Ca$_3$SrTe$_2$S$_2$ (#65); PBEsol; harmonic average of the effective mass of holes over crystal directions: 0.353 m_e; isotropic shear modulus μ (Hill approximation): 29.78 GPa; aggregate Young's modulus Y (VRH): 73.61 GPa; maximum zone-centre phonon frequency ω$_{max}$ of the modelled cell: 263.4 1/cm; energy of mixing ΔE$_{mix}$ (reference states: SrCa$_3$S$_4$ and SrCa$_3$Te$_4$, both in space group Cmmm): 96.62 meV/atom; Poisson's ratio ν$_H$ in the Hill approximation: 0.236
Ca$_4$P$_2$IBr (#10); r²SCAN; harmonic average of the effective mass of holes over crystal directions: 0.862 m_e
SnAl$_4$SiSe$_2$ (#82); PBEsol; harmonic average of the effective mass of holes over crystal directions: 0.473 m_e; isotropic shear modulus μ (Hill approximation): 27.28 GPa; aggregate Young's modulus Y (VRH): 70.46 GPa; maximum zone-centre phonon frequency ω$_{max}$ of the modelled cell: 423.3 1/cm; energy of mixing ΔE$_{mix}$ (reference states: Al$_2$SiSe and Al$_2$SnSe, both in space group I-42d): 10.32 meV/atom; Poisson's ratio ν$_H$ in the Hill approximation: 0.291
AlGa$_2$YN$_4$ (#25); r²SCAN; harmonic average of the effective mass of holes over crystal directions: 2.229 m_e
Al$_5$NP$_4$ (#44); PBEsol; harmonic average of the effective mass of holes over crystal directions: 0.434 m_e; isotropic shear modulus μ (Hill approximation): 51.27 GPa; aggregate Young's modulus Y (VRH): 130.7 GPa; Poisson's ratio ν$_H$ in the Hill approximation: 0.275; empirical Vickers hardness estimate: 7.742 GPa
ZnSr$_3$N$_2$O (#123); LAK; harmonic average of the effective mass of holes over crystal directions: 0.715 m_e
Bi2OSe2 (Cmc21); LDA; harmonic average of the effective mass of holes over crystal directions: 0.588 m_e
PbInScCl$_6$ (#149); PBEsol (remark: doubtful); harmonic average of the effective mass of holes over crystal directions: 1.639 m_e
YLa$_3$O$_4$F$_4$ (#107); PBEsol; harmonic average of the effective mass of holes over crystal directions: 2.361 m_e; isotropic shear modulus μ (Hill approximation): 43.27 GPa; aggregate Young's modulus Y (VRH): 115.7 GPa; maximum zone-centre phonon frequency ω$_{max}$ of the modelled cell: 553.4 1/cm; energy of mixing ΔE$_{mix}$ (reference states: YOF and LaOF, both in space group P4/nmm): 15.33 meV/atom; Poisson's ratio ν$_H$ in the Hill approximation: 0.337
AlBa$_2$O$_3$Cl (#129); r²SCAN+D3(BJ); harmonic average of the effective mass of holes over crystal directions: 1.544 m_e
Be$_4$CsP$_3$ (#123); r²SCAN; harmonic average of the effective mass of holes over crystal directions: 0.332 m_e
AlNi$_2$Zr$_2$Sb (#122); PBEsol; harmonic average of the effective mass of holes over crystal directions: 0.626 m_e; isotropic shear modulus μ (Hill approximation): 79.57 GPa; aggregate Young's modulus Y (VRH): 199.6 GPa; c$_{11}$: 258.4 GPa; c$_{12}$: 75.65 GPa; c$_{13}$: 74.64 GPa
Ba3PbZr2O9 (P-3m1); r²SCAN (remark: doubtful); harmonic average of the effective mass of holes over crystal directions: 1.258 m_e
BiLiNa$_3$Cs$_2$As (#6); r²SCAN+D3(BJ) (remark: doubtful); harmonic average of the effective mass of holes over crystal directions: 0.354 m_e
Lu$_4$SiGe$_3$O$_{14}$ (#166); r²SCAN; harmonic average of the effective mass of holes over crystal directions: 1.555 m_e
AgKCsSb (#40); PBEsol (remark: doubtful); harmonic average of the effective mass of holes over crystal directions: 2.737 m_e